{"compound": "first transition state in the aqueous cleavage of the Si-Si bond of SiH3-SiH3 (a cluster model of silicon) by HF2⁻", "system": "1 further explicit water, etchant at 1 mol/L, associative path; at this point: Si-F forms", "method": "ωB97M-V/SMD//B3LYP-D4", "remark": "the vibrations don't confirm a saddle", "Si(central)–Si(leaving) Wiberg index": 0.99, "IAO net charge q(Si) of the central atom [e]": 0.52, "IAO-derived partial atomic charge on the Si being displaced [e]": 0.35, "Wiberg bond order (WBO) of the forming silicon–fluorine bond": 0.21}
{"compound": "near-interface oxygen vacancy in a-La2O3/a-SiO2", "system": "a-La2O3 side, 0.5 Å from interface 1, local coordination 2 La + 1 Si", "method": "TASK", "remark": "one site in one model; the glass itself may hold the carrier; a nearby site is lower; a lower state of another sort isn't counted; not converged with the cell's size; a lower structure may be missing; the same calculation in HSE06 missed its lab check", "(+2/+1) charge transition level above the a-La2O3 VBM [eV]": 0.54}
{"compound": "GaSb", "space_group": "F-43m", "system": "under a constant hydrostatic pressure of 8 GPa, in tension along [111], other stresses relaxed, stress and strain counted from the hydrostatic state", "method": "RPBE", "remark": "not checked against measurements", "tensile σ_ideal (first true-stress peak) [GPa]": 13.9, "ε_eng at peak tensile stress [%]": 20}
{"compound": "reaction AlH3Cl* + Cu* → AlH2Cl* + CuH* on Al/Cu-terminated θ-CuAl2(101)", "method": "r2SCAN+rVV10//rev-vdW-DF2", "remark": "this method puts whole depositions too far uphill", "reaction energy at infinite separation of the adsorbed species [eV]": -0.25}
{"compound": "ordered Hf0.5Zr0.5O2", "space_group": "Pc, no. 7", "system": "defect pair of Zr-site La and Hf-site W (La_Zr–W_Hf), polar orthorhombic phase, Hf and Zr on alternating (001) planes, -3 charge state, spin S = 1, ≈C1 symmetry", "method": "PBEsol on HSE06 geometries", "total net spin on hafnium atoms [electrons]": 0.11, "total net spin on lanthanum atoms [electrons]": 0.01, "total net spin on oxygen atoms [electrons]": 0.51, "total net spin on tungsten atoms [electrons]": 1.32, "total net spin on zirconium atoms [electrons]": 0.04}
{"compound": "As occupying Si sites at the coincidence-lattice interface of tetragonal MoSi2(110) against N-terminated TaN(0001) (WC structure)", "system": "one impurity atom per 0.71 nm², near-coincidence match of 4:9 surface cells, in-plane rotation 0.1°, misfit accommodated by straining TaN 2.8% and 2.5%", "method": "r2SCAN meta-GGA", "remark": "not checked against measurements; an idealized interface, with no sites tried inside the TaN", "impurity segregation energy at the most favourable site with respect to a substitutional lattice site in bulk MoSi2 (negative = exothermic) [eV]": -0.78}
{"compound": "Si vacancy with added H near the interface of pseudomorphic Si0.5Ge0.5 on Si(001)", "system": "3.4 Å on the silicon side of interface no. 1", "method": "HISS", "remark": "one site in one model; not checked against measurements", "E_bind of H (isolated-atom reference, positive = stable against loss of the atom), same charge +1 with and without the atom [eV]": 3.19, "E_bind of H (isolated-atom reference, positive = stable against loss of the atom), same charge 0 with and without the atom [eV]": 3.37, "E_bind of H (isolated-atom reference, positive = stable against loss of the atom), same charge -2 with and without the atom [eV]": 2.89, "binding energy with respect to free atomic hydrogen (positive if favorable) for a Fermi level at the Si0.5Ge0.5 valence band edge [eV]": 3.37, "H removal energy referenced to the free atom at EF = Ev + Eg of Si0.5Ge0.5 (positive if bound) [eV]": 2.89}
{"compound": "beta-Ga2O3 (010) (clean surface)", "system": "surface O atom (bonded to Ga, and to Ti of the adsorbate; 0.8 Å above the adsorbate-free surface's top heavy atom) beside the adsorbed product of the step TiCl4 → TiCl3* + Cl*, adsorbate coverage of 0.73 per nm²", "method": "r2SCAN+rVV10", "remark": "the surface is metastable, as it has a lower form; the product may have lower forms", "bonded O–Ga distance [Å]": 1.82, "O–Ti bond length to the adsorbate [Å]": 1.72}
{"compound": "amorphous phase of In-Ga-Zn-O with 5:1:6 cation stoichiometry", "system": "Zn atom (bonded to 4 O; 2.74 Å from the defect) at interstitial H (charge -1; as H on metal; nearest metals In at 1.9 Å, In at 2.1 Å, Zn at 2.7 Å, Zn at 2.9 Å and In at 3.1 Å)", "method": "HSE06 on r2SCAN geometries", "remark": "such values missed their lab check; a learned potential made the glass; usually not the lowest form at this charge", "⁶⁷Zn quadrupole coupling C_Q (eQV_zz/h) [MHz]": 16.5}
{"compound": "IGZO", "system": "O knock-on, layered structure with Ga/Zn ordering, lattice parameters b < a < c, bonded to 2 Ga and 2 Zn, 182-atom cell, 0 K, knock-on direction [-0.03 -1 -0.16], 44° away from the nearest bond direction, path passing 0.7 Å from the Ga atom 3.9 Å ahead", "method": "r2SCAN molecular dynamics", "remark": "may be off, as a trajectory didn't conserve energy well", "highest kinetic energy reached by any atom except the primary knock-on atom after a recoil of 15.7 eV [eV]": 1.5, "highest kinetic energy reached by any atom except the primary knock-on atom after a recoil of 17.2 eV [eV]": 1.5}
{"compound": "rock salt AlN with Ca on 8.33% of the cation sites and Sn on 8.33% of the cation sites", "system": "stress-free, one quasi-random Al40Ca4Sn4N48 cell", "method": "HSE06 on r2SCAN+rVV10 geometries", "remark": "not checked against measurements", "VBM relative to wurtzite, aligned at the anions [eV]": 0.12, "CBO with respect to the wurtzite phase (anion-aligned, positive if higher than in wurtzite) [eV]": 1.34}
{"compound": "defect complex of an oxygen vacancy and an added sulfur atom near the a-HfO2/a-InGaZnO4 heterointerface", "system": "in the amorphous HfO2, 0.0 Å away from interface 1", "method": "HSE06 hybrid DFT", "remark": "one site in one model; one charge is only metastable; the glass itself may hold the carrier; includes a wider rearrangement of the stack; this method missed its lab check", "(+4/+3) charge transition level above the a-InGaZnO4 VBM [eV]": 3.26}
{"compound": "zinc blende gallium arsenide", "space_group": "F-43m, no. 216", "system": "defect pair of Ga on the As site and As-site O (Ga_As–O_As), charge 0, spin 1/2, about C1 symmetry, nucleus: O with 3 Ga at 1.98 to 2.03 Å, part of the defect, 3.97 Å from the atom with the most spin", "method": "DD-PBE0 on HSE06 geometries", "isotropic hyperfine interaction with the oxygen-17 nucleus [MHz]": 2.46, "¹⁷O dipolar hyperfine coupling T (A∥ = a_iso + 2T) [MHz]": 0.23, "¹⁷O NQCC [MHz]": 6.20, "Voronoi spin population of the atom [electrons]": -0.001}
{"compound": "As2Se3 in the amorphous state", "system": "reaction Se-Se + H2 → Se-H + H-Se of one molecule with one Se-Se bond, at one 2.37 Å bond picked for a low product, with the attacked Se bonded to 1 Se and 1 As, and the leaving Se to 1 Se and 1 As at an angle of 97° to the bond", "method": "r2SCAN+rVV10", "remark": "a learned potential made the glass", "zero-point energy correction to the pre-reaction complex energy (relative to the free gas and the empty glass) [eV]": 0.10, "ZPE(products) − ZPE(free reactant molecule) − ZPE(empty glass) [eV]": 0.11}
{"compound": "α-Al2O3", "space_group": "R-3c", "system": "C on O's site next to Si on Al's site, charge 0, C1 symmetry, atom: the defect's C, with 1 Si and 3 Al as neighbours", "method": "r2SCAN meta-GGA", "Einstein frequency along the stiffest axis (all other atoms fixed) [cm^-1]": 919, "middle principal Einstein frequency of the atom with the rest of the lattice held fixed [cm^-1]": 763, "single-atom vibrational frequency in the softest direction with all other atoms frozen [cm^-1]": 553}
{"compound": "vacancy on an As site with S incorporated, near the interface of Al2O3 on In0.5Ga0.5As(001) with As termination", "system": "1.1 Å deep in In0.5Ga0.5As, interface 1, top As-terminated In0.5Ga0.5As(001)/Al2O3 interface", "method": "HSE06 hybrid DFT", "remark": "one site in one model; not checked against measurements", "E_bind of S (isolated-atom reference, positive = stable against loss of the atom), same charge +1 with and without the atom [eV]": 5.19, "binding energy with respect to free atomic sulfur (positive if favorable) for a Fermi level at the In0.5Ga0.5As valence band edge [eV]": 4.85, "BE w.r.t. free S atom (positive = bound, midgap EF in In0.5Ga0.5As) [eV]": 5.19, "S removal energy referenced to the free atom at EF = Ev + Eg of In0.5Ga0.5As (positive if bound) [eV]": 5.19}
{"compound": "α-quartz SiO2", "space_group": "P3221", "system": "N on O's site next to Zr on Si's site, charge +2, spin 1/2, about C1 symmetry, nucleus: N with 1 O at 1.32 Å, 1 Si at 1.79 Å and 1 Zr at 2.17 Å, part of the defect and with the most spin", "method": "HSE06 hybrid DFT", "spin-up minus spin-down p occupation in the atom's PAW sphere [electrons]": 0.398}
{"compound": "amorphous In-Ga-Zn oxide (In:Ga:Zn = 4:1:1)", "system": "In atom (bonded to 6 O; 3.91 Å from the defect) at interstitial H (charge -1; as a hydroxyl; nearest metals Ga at 2.5 Å, Ga at 2.5 Å, In at 2.6 Å, In at 2.7 Å and In at 2.8 Å)", "method": "r2SCAN meta-GGA", "remark": "not checked against measurements; a learned potential made the glass; the structure isn't a minimum in HSE06; metals trap two of the electrons, and in HSE06 such forms are almost never as stable as charge +1; without the cell's charged background, about 0.2 eV higher per unit of positive charge; with the core hole its sign may differ", "initial-state ΔBE(In 1s) vs. the In mean in the defect-free film [eV]": -0.02, "initial-state In 1s core-level binding energy shift relative to the same atom in the defect-free structure [eV]": 0.13}
{"compound": "amorphous oxide of Ga and Zn in the atomic ratio 5:1", "system": "H atom (no metal; nearest O at 2.31 and 2.46 Å) with the most spin in its sphere at an O vacancy with two H 3.8 and 4.0 Å away (charge +1; as unbonded H and H on metal; the missing O was bonded to 3 Ga; the metals nearest to the vacant site are Ga at 1.7 Å, Ga at 2.1 Å, Ga at 2.5 Å, Ga at 3.0 Å and Ga at 3.4 Å)", "method": "LAK on r2SCAN geometries", "remark": "a learned potential made the glass; this form is never the stable one in HSE06", "s contribution to the local spin moment in the PAW sphere [electrons]": 0.338}
{"compound": "HfF3-NH2 + H2O reaction (aq, Hf–N cleavage, cluster model of oxidized Hf nitride surface)", "system": "hydrolysis in pure water, 3 additional explicit water molecules", "method": "LC-ωPBE-D3(BJ)/SMD//B3LYP-D4", "remark": "this method missed its lab check; includes the metal's uptake of water; the metal may hold too few waters", "Gibbs free energy of the reactant complex relative to the separated reactants at 25 °C [kJ mol⁻¹]": -157.4, "activation free energy ΔG‡ for breaking the Hf-N bond at 25 °C (referenced to infinitely separated reactants) [kJ mol⁻¹]": -107.9, "ΔG(separated reactants → product complex) at 25 °C [kJ mol⁻¹]": -160.5}
{"compound": "amorphous oxide of In and Zn in the atomic ratio 1:5", "system": "Zn atom (bonded to 4 O at 1.93 to 2.12 Å), melt-quench model no. 4, without defects", "method": "r2SCAN meta-GGA", "remark": "such values missed their lab check; a learned potential made the glass", "⁶⁷Zn quadrupole coupling C_Q (eQV_zz/h) [MHz]": 21.4, "EFG asymmetry parameter η": 0.18}
{"compound": "reaction [TiO(C2H5NO2)(H2O)4]²⁺ + C2H5NO2 ⇌ [TiO(C2H5NO2)2(H2O)3]²⁺ + H2O in aqueous solution", "system": "ligand, in any protonation state: glycinate", "method": "r2SCAN-D4/SMD//B3LYP-D4 with no outer waters", "remark": "not checked against measurements, and ωB97M-V/SMD's mean absolute error on binding constants is 9.3 log units", "log_10 K (25 °C)": 8.3}
{"compound": "quartz-type germanium dioxide", "system": "O-site S (S_O), charge +1, spin 1/2, about C1 symmetry, nucleus: O with 2 Ge at 1.74 to 1.75 Å, 3.39 Å from the atom with the most spin", "method": "r2SCAN on HSE06 geometries", "remark": "a lower, rearranged state exists; in a test radical the isotropic part was over 25% off the all-electron value", "isotropic hyperfine interaction with the oxygen-17 nucleus [MHz]": -5.45, "¹⁷O dipolar hyperfine coupling T (A∥ = a_iso + 2T) [MHz]": -2.35}
{"compound": "amorphous oxide of Ga and Zn in the atomic ratio 1:2", "system": "Zn atom (bonded to 4 O; 3.54 Å from the defect) at an O vacancy (charge +2; the missing O was bonded to 1 Ga and 2 Zn; nearest metals Zn at 1.7 Å, Ga at 2.6 Å, Zn at 3.1 Å, Zn at 3.2 Å and Ga at 3.3 Å)", "method": "LAK on r2SCAN geometries", "remark": "such values missed their lab check; a learned potential made the glass", "⁶⁷Zn quadrupole coupling C_Q (eQV_zz/h) [MHz]": 14.3}